CuCo5Au6O12 (space group P-31m) / r²SCAN+U / density 10.80 g/cm³ / energy above competing phases 2 meV/atom / states at Fermi level 0.16 per eV per atom
NiHf11O24 (space group No. 1) / r²SCAN / volume 11.4 Å³/atom